DFT results

MgY₂Pt₃Ge₄ (#115), neutral platinum-on-germanium antisite (Pt_Ge) (site 2 of 3), supercell size: 30 atoms, reference: pure elements
functional: MS-B86bl
remark: doubtful: it includes the strain energy of another functional's geometry
defect formation energy: 0.7 eV

(010) Au₄InSn₂ surface (#55), d_slab = 5.2 Å
functional: PBEsol
work function Φ: 4.3 eV

CaCu₂Si (#166)
functional: PET-OMAD-S (machine-learned potential)
formation energy: -0.3 eV/atom

Y₃BiTe₂ (#12)
functional: HISS
calculated band gap Eg: 0.0 eV

(112̄0) CoPt₂Ni₃ surface (#156), d_slab = 7.9 Å
functional: r²SCAN
electronic density of states near the Fermi level (within about 0.2 eV): 0.879 states/eV per atom
spin polarisation in the vicinity of the Fermi level: -59.91 %
maximum site-projected spin moment: 2.153 Bohr magnetons

CaMgCu2P2 (P-3m1), (11-20) surface, 5.9 Å film
functional: r²SCAN
specific surface energy: 1.2 J/m²

LaAuZn2Ge (I4mm), (100) surface, 6.3 Å film
functional: r²SCAN
remark: doubtful: the cell's symmetry or starting geometry may have kept it from a lower structure
work function Φ: 3.9 eV

SrIrIn₂, (001)-oriented slab, ~8 Å thick, outermost In replaced by Ga
functional: LDA
remark: doubtful
work function Φ: 3.8 eV